Computed values

Task: estimate the DD-PBE0 on HSE06 geometries result for the V_O–V_Y pair in bixbyite Y2O3 (charge 0, spin 1/2, on the Y site with 6 O at a mean 2.28 Å, about C1 symmetry, nucleus: O with 3 Y at 2.28 to 2.39 Å, with the most spin) (remark: this charge is never the stable one).
Answer: isotropic ¹⁷O hyperfine constant A_iso -43.7 MHz, axial component of the ¹⁷O hyperfine tensor, (A∥ − A_iso)/2 -129 MHz, C_Q(¹⁷O) -15.6 MHz and spin-up minus spin-down electron count in the atom's Voronoi cell 0.899 electrons

Q: What does B3LYP-D4/C-PCM with no outer waters give for [Sn(C6H4O2)2]2- (solvent: water) (distorted seesaw, singlet, ligand bound by 4 phenolic O; ligand, in any protonation state: catecholate)?
A: The highest normal-mode frequency (harmonic) is 3184 cm^-1.

Q: What does PBEsol on HSE06 geometries give for Re_Al in wurtzite AlN [P6_3mc, No. 186] (charge +2, spin 1, about C3v symmetry, nucleus: Re with 4 N at 1.91 to 1.97 Å, part of the defect and with the most spin)?
A: The spin-up minus spin-down electron count in the atom's Voronoi cell is 1.268 electrons.

Task: estimate the rev-vdW-DF2 result for the band of the Si-N stretch of NH2 bonded to Hf and Si (one mode per cell) at the reacting site after the step N-H* + Hf(NMe2)4 → N-Hf(NMe2)3* + HNMe2 on β-phase Si3N4 (0001) surface with areal densities of 6.0 NH2/nm² and 6.0 NH/nm² (lateral cell size 1.5 nm²) (remark: the product may have lower forms).
Answer: ⟨d⟩ of the stretching bonds 1.773 Å

Q: What does HSE06 hybrid DFT give for Zn on Al's site in rhombohedral LaAlO3 [R-3c] (in its lowest form at each charge) (remark: rough, as the host's stress is far from linear; the supercell may bias an open shell's anisotropy; it may have changed its form; not checked against measurements)?
A: The ΔE^f (q = 0, hydrostatic, ΔV/V_0 = -1.5%) is 128 meV.

Q: What does HSE06 on r2SCAN geometries give for an O atom (bonded to 3 Ga; 3.97 Å from the defect) at interstitial H (charge -1; as a hydroxyl; nearest metals Ga at 2.4 Å, Ga at 2.5 Å, Ga at 2.8 Å, Ga at 3.0 Å and Ga at 3.0 Å) in a-Ga2O3 (remark: such values missed their lab check; a learned potential made the glass; metals trap two of the electrons; includes a lasting rearrangement of the glass)?
A: The ¹⁷O NMR quadrupolar coupling parameter C_Q is 6.16 MHz.

Task: estimate the r2SCAN+rVV10 result for regular Ga–O bond, near-interface, SiO2 on GaN polar faces (0.0 Å into the GaN from interface 1, the Ga face, (0001), of GaN against SiO2, total charge 0, reaction: Ga-O + H2O → Ga-OH + H-O) (remark: one path at one site in one model; not checked against measurements).
Answer: energy of the initial state with respect to the neutral site plus free H2O -1.71 eV and transition-state energy relative to the isolated neutral site and gas-phase H2O -1.58 eV

Task: estimate the rev-vdW-DF2//r2SCAN+rVV10 result for the reaction O-H* + Co(acac)2 → O-Co(acac)* + Hacac (first ligand exchange) on alpha-cristobalite SiO2 (101) surface, single silanol coverage 4.9 /nm² (1.63 nm² slab cell) (remark: not checked against measurements).
Answer: E_des of the gaseous product 0.90 eV

Task: estimate the transition-state theory on RPBE//r2SCAN+rVV10 result for the reaction PH3(g) → PH2* + H* (dissociative adsorption; PH2 goes to the Al atom and H to the Sb atom) at two bonded surface atoms (bare Al and bare Sb) on bare AlSb(110) (1.61 nm² slab cell) (remark: r2SCAN+rVV10 missed its lab check on barriers).
Answer: common logarithm of the barrier-crossing frequency per free site, in s⁻¹, from the gas at 1 Torr and 400 °C -3.3, common logarithm of the barrier-crossing frequency per free site, in s⁻¹, from the gas at 1 Torr and 550 °C -2.1, common logarithm of the barrier-crossing frequency per free site, in s⁻¹, from the gas at 1 Torr and 700 °C -1.3, log10 of the surface reaction rate constant in s⁻¹, starting from the adsorbed state, at 400 °C 4.3, log10 of the surface reaction rate constant in s⁻¹, starting from the adsorbed state, at 550 °C 5.8 and log10 of the surface reaction rate constant in s⁻¹, starting from the adsorbed state, at 700 °C 6.9

Task: estimate the DFT (PBEsol) result for the Sn impurity on the (111) surface of Co [Fm-3m, No. 225] (unreconstructed vicinal (332), close-packed B-type steps (triangular microfacet), terrace width 11.3 Å, one Sn per 7.3 Å of step length, Sn adatom at an hcp terrace site).
Answer: μ(Sn) 0.1 μ_B

Q: What does r2SCAN+rVV10 give for the band of the C-H stretch of CH3 bonded to N (the highest in wavenumber of 3 such; 3 modes per cell) at the reacting site after the step O-H* + Hf(NMe2)4 → O-Hf(NMe2)3* + HNMe2 on hydroxylated MgO(111) with 13.1 bridging OH groups per nm² (lateral cell size 0.9 nm²) (remark: the product may have lower forms)?
A: The ⟨d⟩ of the stretching bonds is 1.093 Å and the longitudinal interatomic force constant (Cartesian IFC) of the bond is 29.3 eV/Å².

Task: estimate the RPBE ΔSCF on r2SCAN+rVV10 geometries result for a surface Ta atom (bonded to H and 3 N; level with the adsorbate-free surface's top heavy atom; one of 2 alike) beside reacted SiMe3(NMe2) (split into C4H12NSi (on Ta), CH2 (on Ta) and H (on Ta)) on bare θ-TaN(0001), ending in Ta (adsorbate coverage of 1.12 per nm²) (remark: its lab check passed, but had no case like this; the surface is metastable, as it has a lower form; other products may be lower).
Answer: Ta 4f7/2 binding energy shift relative to the substrate peak -0.79 eV

Task: estimate the r2SCAN meta-GGA result for vacancy-mediated Sn diffusion in NiAl intermetallic [Pm-3m, No. 221] (Sn on an Ni site next to an Ni vacancy, the lowest-energy complex having Sn shifted to Al's site, μ limits set by elemental references or spontaneous vacancies, other phases excluded) (remark: this method missed its lab check; an upper bound; diffusion in real samples may be far faster).
Answer: Q with thermal equilibrium vacancies (Ni-rich limit) 3.02 eV and Q with thermal equilibrium vacancies (Al-rich limit) 1.96 eV

Task: estimate the r2SCAN+rVV10 result for Sb2 Te3 [R-3m, No. 166] (tetradymite structure, (0001)[2-1-10] shear, other stresses relaxed).
Answer: frequency of the softest non-translational phonon mode in a small supercell under 4.4% shear strain (negative values denote imaginary modes) 1.22 THz

Q: What does harmonic transition-state theory on RPBE//rev-vdW-DF2 give for the reaction RuO4* → RuO3* + O* on Ru(10-15) precovered with 14.8 H per nm² (1.35 nm² cell) (remark: the layer has a lower arrangement that the search missed; may be too fast, as any rise to the separated fragments isn't counted; further bonds break past the saddle)?
A: The decadic logarithm of the reactive sticking coefficient at 300 °C in the absence of blocking by the layer is 0.0.

Task: estimate the LAK on r2SCAN geometries result for an In atom (bonded to 6 O; 3.43 Å from the defect) at interstitial H (charge -1; as H on metal; nearest metals In at 1.9 Å, Ga at 1.9 Å, Zn at 2.6 Å, Ga at 2.8 Å and Zn at 3.1 Å) in amorphous InGaZnO_x (In/Ga/Zn molar ratio 1/4/1) (remark: such values missed their lab check, which had only other elements; a learned potential made the glass; usually not the lowest form at this charge; includes a lasting rearrangement of the glass).
Answer: ¹¹⁵In NMR quadrupolar coupling parameter C_Q 90 MHz

Task: estimate the PBEsol on r2SCAN+rVV10 geometries result for the 8-formula-unit CaTiO3 perovskite supercell with 2 Na substituted for Ca and 2 Nb for Ti (one quasirandom arrangement, vanishing stress tensor, sp. gr. P1, pseudocubic directions labeled so that a ≤ b ≤ c) (remark: this method missed its lab check).
Answer: optical dielectric constant ε_opt (E ∥ a) 6.04, b-axis optical permittivity 5.99 and high-frequency relative permittivity parallel to the c axis 5.81

Q: What does ωB97M-V without VV10//ωB97X-D3(BJ) give for gaseous CrO2(OEt)2 (name: diethoxodioxochromium)?
A: The dipole moment is 3.32 D.

Task: estimate the r2SCAN ΔSCF on HSE06 geometries result for an Al atom (bonded to 4 O at 1.72 to 2.08 Å; 1.8 Å from the defect's centre; 1.6 Å into the amorphous Al2O3 from the interface) at an O vacancy (charge 0; 2.0 Å into the amorphous Al2O3 from the interface) in a stack of non-crystalline ZrO2 layer over a non-crystalline Al2O3 underlayer (remark: atoms' shifts narrowly missed their lab check; one small model of the interface; the frozen core made Al's shifts 12% off in test molecules).
Answer: XPS binding-energy shift of Al 2p from the same atom's defect-free value -0.78 eV

Task: estimate the r2SCAN with HSE06 band edges result for Pd on Al's site in GaAl7N8 [Cm] (an ordered alloy, on the 2a site with 4 N neighbours at a mean 1.90 Å) (remark: less sure for a partly filled d or f shell; an unsure finite-size correction; the host's gap may be too narrow).
Answer: (3-/2-) level relative to the valence band maximum 4.39 eV and (3-/2-) level's depth below the conduction band minimum 0.84 eV

Q: What does HSE06 (partly with r2SCAN force constants) + T-matrix and Boltzmann transport give for Cr_i in diamond-cubic Ge (defect charge +1, spin moment 5 μ_B, phonon-electron scattering not included) (remark: the same calculation in r2SCAN missed its lab check on dopants that give free carriers; leaves out scattering by the defect's spin or reorientation)?
A: The κ_L at 300 K with 1 × 10¹⁷ defects/cm³ is 66.4 W/m-K, the κ_L at 300 K with 1 × 10¹⁸ defects/cm³ is 66.0 W/m-K, the lattice thermal conductivity (LTC) with 1 × 10^19 defects/cm^3 at T = 300 K is 62.1 W/m-K, the lattice thermal conductivity (LTC) with 1 × 10^20 defects/cm^3 at T = 300 K is 46.1 W/m-K and the κ_L at 300 K with 1 × 10²¹ defects/cm³ is 23.0 W/m-K.

Task: estimate the PBEsol on r2SCAN geometries result for vacancy-mediated W diffusion in ScAl intermetallic [Pm-3m, No. 221] (starting from W_Sc + V_Sc, lowest-energy pair with W moved to the Al site) (remark: not checked against measurements; the host rearranges differently round the pair and the lone vacancy).
Answer: vacancy–solute binding energy, positive for attraction 0.72 eV

Task: estimate the r2SCAN meta-GGA result for self-trapped holes (a peroxide at charge +2) in amorphous Ga-Zn oxide (Ga:Zn = 1:2) (average of sites at the valence band top, E_F set to the conduction band minimum, perfect film as the energy zero) (remark: a learned potential made the glass; not checked against measurements, and a related check on crystals missed).
Answer: charged-state formation energy (q = +2) 3.79 eV

Q: What does optB88-vdW//rev-vdW-DF2 give for breakdown of Ir(C2H4)2 already adsorbed on iridium (100) into Ir(C2H4)* and C2H4* (remark: the same calculation in rev-vdW-DF2 missed its lab check; a bond is so stretched that an adsorbate may be little more than its pieces)?
A: The E_TS − E_IS, with the adsorbed reactant as initial state is 0.18 eV.

Q: What does harmonic transition-state theory on RPBE//rev-vdW-DF2 give for the reaction SiH3Cl* → SiH2Cl* + H* on Si-terminated tetragonal MoSi2(112) precovered with 4.0 PF3 per nm² (1.24 nm² cell) (remark: an adsorbed state may be short-lived; the layer has a lower arrangement that the search missed; the search may have missed a lower arrangement of the layer; the reactant is unbound in this method, so this means little)?
A: The log10 of the forward rate constant in s⁻¹ at 200 °C is 4.4, the log10 of the forward rate constant in s⁻¹ at 300 °C is 5.6 and the log10 of the forward rate constant in s⁻¹ at 400 °C is 6.5.

Q: What does HSE06 hybrid DFT give for an As vacancy near the HfO2/Ga-terminated GaAs(001) interface (interface 1 (HfO2 on the upper cation-terminated (001) face of GaAs), 4.7 Å into GaAs, bonded to 4 Ga) (remark: one site in one model; this method missed its lab check)?
A: The U_eff (q = +2) is -0.33 eV and the U_eff (q = +1) is 1.05 eV.

Q: What does rev-vdW-DF2 give for oxygen transfer to the surface (WO2* → WO* + O*) on tetragonal WSi2(112) with Si termination and an initial O adatom density of 12.1 nm⁻² (simulation cell of 1.24 nm² in the surface plane) (remark: this method puts whole depositions too far uphill; the surface itself rearranges; the layer rearranges into a higher form than its reference, and a lower one may exist; an adsorbed state may be short-lived; may include a further rebuilding of the surface)?
A: The reaction energy at infinite separation of the adsorbed species is 1.37 eV.

Task: estimate the r2SCAN+rVV10 result for EtSH adsorbed on bare tetragonal SrTiO3(001), TiO2-ended (adsorbed without dissociation, 0.83/nm²) (remark: the real surface's reconstruction is left out).
Answer: shortest bond length between an S atom of the adsorbate and an Ti atom of the surface 2.66 Å and maximum adsorption-induced S–C bond length change 0.012 Å

Task: estimate the TASK on r2SCAN geometries result for substitutionally In-doped w-CdS (P6_3mc), In on 6.25% of the Cd sites, 1.2×10²¹ cm⁻³ (periodically arranged neutral impurities, cell dimensions from r2SCAN+rVV10 for the undoped crystal, no spin-orbit interaction) (remark: not checked against measurements; its carriers are neither clearly free nor bound; the conduction band edge is ill-defined).
Answer: doping-induced shift of the lowest sublevel of the split conduction band edge (majority spin) -0.452 eV, majority-spin spectral weight of the lowest CBM sublevel 70 %, energy shift upon doping of the second-lowest majority-spin level of the split conduction band minimum 0.524 eV and spectral weight of the second-lowest component of the split conduction band edge, spin majority 28 %

Task: estimate the HSE06 on r2SCAN+rVV10 geometries result for ferroelectric orthorhombic HfO2 (space group Pca21) with 1.56% of the anion sites occupied by N and 1.56% by F (mechanically free Hf32O62NF cell, single-domain switching, spacer layers turning polar and polar layers nonpolar) (remark: another path to the same state is lower).
Answer: theoretical E_g (at the transition state) 5.86 eV

Task: estimate the r2SCAN meta-GGA result for Ir on Ga's site in wurtzite GaN [P63mc] (charge +2, atom: Ga with 4 N at 1.92 to 2.02 Å, 3.2 Å from the defect).
Answer: ground-state partial charge on gallium from Bader analysis 1.61 e and change in Ga Bader charge relative to the perfect crystal 0.00 e

Task: estimate the transition-state theory on PBEsol result for one adsorbed zirconium atom at a step with a triangular microfacet (B type) on the (111) surface of platinum (remark: the same calculation in r2SCAN+rVV10 missed its lab check on barriers; the adatom is metastable, as it's lower once it enters or rearranges the surface).
Answer: terrace site-to-site jump frequency per path at 25 °C 1.5e+09 s⁻¹, terrace site-to-site jump frequency per path at 100 °C 6.8e+09 s⁻¹, terrace site-to-site jump frequency per path at 250 °C 3.8e+10 s⁻¹ and terrace site-to-site jump frequency per path at 400 °C 9.8e+10 s⁻¹